Calculated properties

Calculations on the elementary step HCHO* → HCO* + H* on CH<sub>2</sub>CHCHCH<sub>2</sub>-covered Mo(110) with 1.8 preadsorbed CH<sub>2</sub>CHCHCH<sub>2</sub> per nm² (lateral cell area: 1.12 nm²) with harmonic transition-state theory on r2SCAN+rVV10//rev-vdW-DF2 (remark: the same calculation in rev-vdW-DF2 missed its lab check on clean surfaces' barriers; the layer has a lower arrangement that the search missed; any barrier to entering the layer is left out) yield a log10 of the unblocked reaction probability per gas-surface encounter at 300 °C (no blocking by the layer) of 0.0.
Calculations on the reaction CH3CH(CH3)OH* → CH3CH(CH3)O* + H* on Ru(0001) precovered with 4.9 C2H5 per nm² (1.02 nm² cell) with harmonic transition-state theory on r2SCAN+rVV10//rev-vdW-DF2 (remark: the same calculation in rev-vdW-DF2 missed its lab check on clean surfaces' barriers; the layer has a lower arrangement that the search missed; the search may have missed a lower arrangement of the layer; any barrier to entering the layer is left out; may be too fast, as any rise to the separated fragments isn't counted) yield a log10 of the unblocked reaction probability per gas-surface encounter at 300 °C (no blocking by the layer) of -2.1.
Calculations on Ir(hfac)(CO)<sub>2</sub>(ads) → Ir(hfac)(CO)(ads) + CO(ads) on Ir(111) bearing 7.4 Si atoms per square nanometre (1.61 nm² cell, hfac: hexafluoroacetylacetonate) with harmonic transition-state theory on r2SCAN+rVV10//rev-vdW-DF2 (remark: the same calculation in rev-vdW-DF2 missed its lab check on clean surfaces' barriers; the barrier may be too high, as the path starts above the reactants' lowest state; may be too fast, as any rise to the separated fragments isn't counted) yield a log10 γ at 300 °C, γ = reaction probability per gas-surface collision of 0.0.